DFT results

Crystal	Space group	Method	Result
Ni24Pt5	I-43m	DFT (r2SCAN)	avg. Bader charge (Ni) 0.11 e; avg. Bader charge (Pt) -0.54 e
MoCoP	P-62m	DFT (r2SCAN)	compression modulus 268 GPa
Ag4Sb3Se8	R-3m	r²SCAN+rVV10	Im ε_inter at ħω = 0.5 eV 19; Im ε_inter at ħω = 0.75 eV 4.7; Im ε_inter at ħω = 1 eV 2.2; Im ε_inter at ħω = 1.25 eV 3.1; Im ε_inter at ħω = 1.5 eV 5.5; Im ε_inter at ħω = 2 eV 7.2
tetragonal AsMg₂Pd₉	P4/mmm	DFT (r2SCAN)	avg. Bader charge (Mg) 1.62 e; avg. Bader charge (Pd) -0.38 e; avg. Bader charge (As) 0.20 e